- ordered In0.25Ga0.75Sb [R3m, rhombohedral], V_Sb^{0} (site 1 of 8), 48-atom supercell, referenced to the pure elements: DFT-LDA (remark: doubtful: it includes the strain energy of another functional's geometry) formation energy 3.3 eV
- In3SeF7, V_F^{0} (site 1 of 3) in a sheet, 33-atom supercell, referenced to the pure elements: r2SCAN+D3(BJ)-ATM formation energy 5.1 eV
- Mg3PdGa2Al3 [P31m, trigonal], V_Al^{0}, 27-atom supercell, referenced to the pure elements: rSCAN (remark: doubtful: it includes the strain energy of another functional's geometry) formation energy 1.5 eV
- TaTe3 [P2_1/m, monoclinic], Ta_i^{0}, 32-atom supercell, Ta-rich conditions: PET-OMat-S+D3(BJ) (machine-learned potential) formation energy 0.7 eV
- Zn6S3SeTe2 [Cm, monoclinic], V_S^{0} (site 1 of 3), 24-atom supercell, referenced to the pure elements: DFT (PBEsol) (remark: doubtful: it relaxed to a cell whose proportions differ from the given one's by over 8%) formation energy 3.5 eV
- ZrSnS3Se [C2/m, monoclinic], S_Sn^{0} (next to 6 S), 24-atom supercell, referenced to the pure elements: MACE-MPA-0+D3(BJ) (machine-learned potential) formation energy 3.1 eV
- Ir6CoNi [C2/m, monoclinic], Co_Ir^{0} (next to 1 Co, 8 Ir and 3 Ni), 32-atom supercell, referenced to the pure elements: DFT (PBEsol) formation energy 0.1 eV
- Ca2Pt3ZnSi4 [P-4m2], neutral Si interstitial, 40-atom cell, from the pure elements: DFT (PBEsol) formation energy 2.4 eV
- WMoS2Te2 [P-3m1, trigonal], S_W^{0}, 48-atom supercell, referenced to the pure elements: r2SCAN+rVV10 formation energy 5.8 eV
- Na5GaGe2 [P2_1/m, monoclinic], Ga_Na^{0} (12-fold site), 32-atom supercell, referenced to the pure elements: DFT (PBEsol) formation energy 0.7 eV
- Sr2SnGe2 [P4/mbm, tetragonal], Sr_i^{0}, 30-atom supercell, referenced to the pure elements: BEEF-vdW (remark: doubtful: it includes the strain energy of another functional's geometry) formation energy 2.2 eV
- PdAu2Cu4Sn5 [P3m1, trigonal], Pd_Sn^{0} (site 5 of 5), 36-atom supercell, referenced to the pure elements: r2SCAN+SOC (remark: doubtful: it includes the strain energy of another functional's geometry) formation energy 0.1 eV
- rubidium metaarsenite [Pbcm, orthorhombic], V_As^{0}, 32-atom supercell, referenced to the pure elements: PET-OMat-S (machine-learned potential) formation energy 5.8 eV
- YTe2 [P4/nmm, tetragonal], N_i^{0}, 24-atom supercell, Y-rich conditions: r2SCAN+rVV10 (remark: doubtful) formation energy 3.8 eV
- Pd2ZnIn [Fm-3m], neutral Pd vacancy, 32-atom cell, from the pure elements: r2SCAN meta-GGA formation energy 1.0 eV
- CaB2H8 [P42/m], neutral H interstitial, 44-atom cell, from the pure elements: HSE06 hybrid DFT (remark: doubtful: it includes the strain energy of another functional's geometry) formation energy 3.3 eV
- Ba2HgAsSb [P-1], neutral Ba vacancy (3-fold site), 30-atom cell, from the pure elements: r2SCAN+D3(BJ) formation energy 5.0 eV
- TaCo2Ni [P4/mmm, tetragonal], V_Co^{0}, 32-atom supercell, referenced to the pure elements: DFT (PBEsol) formation energy 2.0 eV
- Ir2HgO6 [P-31m, trigonal], V_Ir^{0}, 27-atom supercell, referenced to the pure elements: SCAN (remark: doubtful: it includes the strain energy of another functional's geometry) formation energy 4.1 eV
- Si3Ge2Sn [Pm, monoclinic], V_Ge^{0} (next to 1 Si and 3 Sn), 24-atom supercell, referenced to the pure elements: DFT-LDA (remark: doubtful: it includes the strain energy of another functional's geometry) formation energy 1.4 eV
- W2Mo3AlN6 [P3m1, trigonal], V_W^{0} (site 1 of 2), 48-atom supercell, referenced to the pure elements: r2SCAN+SOC formation energy 0.4 eV
- Rb2TeBr4I2 [I4/m], neutral Te-on-I antisite, 36-atom cell, from the pure elements: r2SCAN+rVV10 formation energy 2.2 eV
- Ti3Ag3S8 [R-3m], neutral Ti interstitial, 28-atom cell, from the pure elements: r2SCAN+D3(BJ)-ATM (remark: doubtful: the cells may differ in a second way, such as a distortion that only some of them made, so their differences needn't come from the stated change) formation energy -3.2 eV
- Cu3AsSe4 [Pmn2_1, orthorhombic], Cu_As^{0}, 32-atom supercell, referenced to the pure elements: HSE06 hybrid DFT (remark: doubtful: it includes the strain energy of another functional's geometry) formation energy 1.5 eV